Simulation summary

Within LAK on r²SCAN geometries, a Ga atom (bonded to 5 O; 3.86 Å from the defect) at interstitial H (charge -1; as H on metal; nearest metals Ga at 1.7 Å, Zn at 1.8 Å, Zn at 2.1 Å, Zn at 3.3 Å and Ga at 3.7 Å) in amorphous InGaZnO4 of low density (5.53 g/cm³) (remark: such values missed their lab check; a learned potential made the glass; usually not the lowest form at this charge; includes a lasting rearrangement of the glass) is found to have a ⁷¹Ga C_Q of -11.4 MHz.